First-principles data

| Crystal | Symmetry | System | Theory | Remark | Result |
|---|---|---|---|---|---|
| bare TiN(100) | - | N atom (bonded to N and O, and to Ti of the surface) of intact adsorbed N2O, coverage 0.86 per nm² | r2SCAN+rVV10 | at best metastable, as a reacted form is lower | bond length d(N-N) 1.20 Å; N–O bond length 1.32 Å; d(N–Ti_surf) 1.94 Å; height h above the top non-H atom of the adsorbate-free slab 1.8 Å |
| β-Si₃N₄ | P6₃/m, #176 | interstitial N, C1 geometry, q = +1 | PBEsol at r2SCAN's lattice | the structure may be metastable in r2SCAN | N–N bond length at the defect 1.268 Å |
| pristine (0001) facet of α-phase Al₂O₃ | - | N atom (bonded to N and O) of intact adsorbed N2O, surface coverage 0.73 nm⁻² | r2SCAN+rVV10 | - | bond length d(N-N) 1.11 Å; N–O bond length 1.20 Å; height h above the top non-H atom of the adsorbate-free slab 2.5 Å |
| Ir(111) surface with a 1/4 ML (2×2) oxygen overlayer in fcc hollow sites | - | N atom (bonded to N and C) of intact adsorbed benzotriazole, surface coverage 0.98 nm⁻² | r2SCAN+rVV10 | - | bond length d(N-N) 1.30 Å; N–C bond length 1.36 Å; height h above the top non-H atom of the adsorbate-free slab 1.6 Å |
| alpha-GaN | - | complex formed by interstitial N and Ga-site Fe, Cs-symmetric defect, net charge -1 | RPBE at r2SCAN's lattice | - | N–N bond length at the defect 1.413 Å |
| α-cristobalite SiO₂(101) slab with 4.9 Si-bound CH₃ per nm² of surface | - | N atom (in N2O; bonded to N, and to C of the surface) of reacted N2O (turned into CH3N2O (with CH3 from the slab, on Si)), surface coverage 0.61 nm⁻² | r2SCAN+rVV10 | other products may be lower | bond length d(N-N) 1.20 Å; d(N–C_surf) 1.46 Å; height h above the top non-H atom of the adsorbate-free slab 1.2 Å |
| Si(100)-(2×1):H,OH with one of each on every dimer and all OH along the same edge of the row | - | N atom (in N2, which has no bond to the surface; bonded to N; one of 2 alike) of reacted N2O (split into N2 (with no bond to the surface) and O (on Si)), surface coverage 0.85 nm⁻² | r2SCAN+rVV10 | other products may be lower | bond length d(N-N) 1.09 Å; height h above the top non-H atom of the adsorbate-free slab 2.2 Å |
| InGaZnO₄ | P2/m, #10 | complex formed by O-site N and O-site N, host with Ga and Zn in rows, net charge +1, approximately C2h but strictly Ci | HSE06 at r2SCAN's lattice | the defect has a further local mode, which wasn't calculated | N–N bond length at the defect 1.393 Å |
| clean Ru(0001) | - | N atom (in N2; bonded to N) of reacted N2O (split into N2 (on Ru) and O (on Ru)), surface coverage 0.99 nm⁻² | r2SCAN+rVV10 | other products may be lower | bond length d(N-N) 1.11 Å; height h above the top non-H atom of the adsorbate-free slab 3.2 Å |